formula & space group & functional & result \\
\hline
Ni3Cu4Zn & C2/m & DFT-r2SCAN & magnetic moment 0.00 μB/atom \\
Ca2CuNSe & P4/mmm & DFT-r2SCAN & distance to the next valence band 0.00 eV \\
Ba4Pt2Ga3 & C2/m & DFT-r2SCAN & formation energy -0.64 eV/atom \\
Cr5CoIr6 & Immm & DFT-r2SCAN & states at the Fermi level 0.77 per eV per atom \\